DFT results

- Ar + Ga system (two neutral atoms in free space), lowest state found, E(AB) − E(A) − E(B): scalar-relativistic PBE0 (remark: not checked against measurements) two-body interaction energy at 1.1 Å separation 61.71 eV, two-body interaction energy at 1.2 Å separation 41.79 eV, two-body interaction energy at 1.3 Å separation 28.31 eV, two-body interaction energy at 1.4 Å separation 19.26 eV, two-body interaction energy at 1.5 Å separation 13.21 eV, two-body interaction energy at 1.6 Å separation 9.144 eV
- Mn + Fe system (two neutral atoms in free space), lowest state found, E(AB) − E(A) − E(B): scalar-relativistic ωB97M-V (remark: not checked against measurements) two-body interaction energy at 0.2 Å separation 11813.5 eV, two-body interaction energy at 0.25 Å separation 7156.2 eV, two-body interaction energy at 0.3 Å separation 4588.4 eV, two-body interaction energy at 0.35 Å separation 3107.6 eV, two-body interaction energy at 0.4 Å separation 2201.5 eV, two-body interaction energy at 0.45 Å separation 1568.9 eV
- an isolated pair of neutral P and Se atoms, lowest electronic state found, relative to the separate atoms: scalar-relativistic ωB97M-V (remark: not checked against measurements) two-body interaction energy at 1.1 Å separation 58.83 eV, two-body interaction energy at 1.2 Å separation 37.32 eV, two-body interaction energy at 1.3 Å separation 22.38 eV, two-body interaction energy at 1.4 Å separation 12.24 eV, two-body interaction energy at 1.5 Å separation 5.557 eV, two-body interaction energy at 1.6 Å separation 1.281 eV
- Li + Bi system (two neutral atoms in free space), lowest state found, E(AB) − E(A) − E(B): scalar-relativistic PBE0 (remark: not checked against measurements) two-body interaction energy at 0.125 Å separation 10162.2 eV, two-body interaction energy at 0.15 Å separation 7208.6 eV, two-body interaction energy at 0.2 Å separation 4023.4 eV, two-body interaction energy at 0.25 Å separation 2504.7 eV, two-body interaction energy at 0.3 Å separation 1666.0 eV, two-body interaction energy at 0.35 Å separation 1148.1 eV
- Sc + Hg system (two neutral atoms in free space), lowest state found, E(AB) − E(A) − E(B): scalar-relativistic MP2 (remark: not checked against measurements) two-body interaction energy at 1.8 Å separation 8.339 eV, two-body interaction energy at 2 Å separation 4.213 eV, two-body interaction energy at 2.2 Å separation 2.144 eV, two-body interaction energy at 2.4 Å separation 1.023 eV, two-body interaction energy at 2.6 Å separation 0.358 eV, two-body interaction energy at 2.8 Å separation 0.072 eV
- Ca + Ba system (two neutral atoms in free space), lowest state found, E(AB) − E(A) − E(B): scalar-relativistic ωB97M-V (remark: not checked against measurements) two-body interaction energy at 0.25 Å separation 11265.5 eV, two-body interaction energy at 0.3 Å separation 7253.9 eV, two-body interaction energy at 0.35 Å separation 4900.0 eV, two-body interaction energy at 0.4 Å separation 3455.5 eV, two-body interaction energy at 0.45 Å separation 2523.2 eV, two-body interaction energy at 0.5 Å separation 1877.0 eV
- an isolated pair of neutral He and S atoms, lowest electronic state found, relative to the separate atoms: scalar-relativistic r2SCAN (remark: not checked against measurements) two-body interaction energy at 1.2 Å separation 3.219 eV, two-body interaction energy at 1.3 Å separation 2.505 eV, two-body interaction energy at 1.4 Å separation 2.137 eV, two-body interaction energy at 1.5 Å separation 1.957 eV, two-body interaction energy at 1.6 Å separation 1.879 eV, two-body interaction energy at 1.8 Å separation 1.084 eV
- an isolated pair of neutral Ti and Mo atoms, lowest electronic state found, relative to the separate atoms: scalar-relativistic PBE0 (remark: not checked against measurements) two-body interaction energy at 2 Å separation -1.703 eV
- Fe + La system (two neutral atoms in free space), lowest state found, E(AB) − E(A) − E(B): scalar-relativistic ωB97M-V (remark: not checked against measurements) two-body interaction energy at 0.3 Å separation 8943.8 eV, two-body interaction energy at 0.35 Å separation 6003.4 eV, two-body interaction energy at 0.4 Å separation 4202.0 eV, two-body interaction energy at 0.45 Å separation 2972.5 eV, two-body interaction energy at 0.5 Å separation 2114.8 eV, two-body interaction energy at 0.6 Å separation 1141.2 eV
- an isolated pair of neutral K and As atoms, lowest electronic state found, relative to the separate atoms: scalar-relativistic r2SCAN (remark: not checked against measurements) two-body interaction energy at 0.5 Å separation 1186.1 eV, two-body interaction energy at 0.6 Å separation 650.9 eV, two-body interaction energy at 0.7 Å separation 392.1 eV, two-body interaction energy at 0.8 Å separation 253.6 eV, two-body interaction energy at 0.9 Å separation 168.4 eV, two-body interaction energy at 1 Å separation 112.0 eV
- Ir + Bi system (two neutral atoms in free space), lowest state found, E(AB) − E(A) − E(B): scalar-relativistic Hartree-Fock (remark: not checked against measurements) two-body interaction energy at 0.45 Å separation 8295.9 eV, two-body interaction energy at 0.5 Å separation 5770.1 eV, two-body interaction energy at 0.6 Å separation 3035.8 eV, two-body interaction energy at 0.7 Å separation 1718.2 eV, two-body interaction energy at 0.8 Å separation 1015.2 eV, two-body interaction energy at 0.9 Å separation 621.9 eV
- an isolated pair of neutral Tc and Tl atoms, lowest electronic state found, relative to the separate atoms: scalar-relativistic PBE0 (remark: not checked against measurements; lacks spin-orbit coupling, which matters here) two-body interaction energy at 1.1 Å separation 183.1 eV, two-body interaction energy at 1.2 Å separation 120.6 eV, two-body interaction energy at 1.3 Å separation 80.20 eV, two-body interaction energy at 1.4 Å separation 53.67 eV, two-body interaction energy at 1.5 Å separation 36.10 eV, two-body interaction energy at 1.6 Å separation 23.81 eV